First-principles data

| compound | symmetry | theory | bulk modulus [GPa] |
|---|---|---|---|
| TiAg2Al5 | P4/mmm | r²SCAN | 114 |
| Ca9(HTe)(OH)17 | Cm | r2SCAN+rVV10 | 25 |
| Cs2Hf8NiBe7HgTe8 | P1, No. 1 | r2SCAN+rVV10 | 46 |
| AsTe3 | P1, No. 1 | r2SCAN+rVV10 | 21 |
| CaAl2O4 | Pmmn | r²SCAN | 156 |
| Hf9AlSi4 | I4/mcm | r²SCAN | 141 |
| HgGeF6 | R-3 | r2SCAN+rVV10 | 39 |
| SiB31P32 | P-43m, No. 215 | r2SCAN+rVV10 | 169 |
| YbY2HfSe6 | R3, No. 146 | r²SCAN | 65 |
| CrB6O12 | R-3, No. 148 | r2SCAN+rVV10 | 59 |
| Ca2PbF6 | I4/mmm | r2SCAN+rVV10 | 87 |
| MgHf2N3 | P-3m1, No. 164 | r²SCAN | 221 |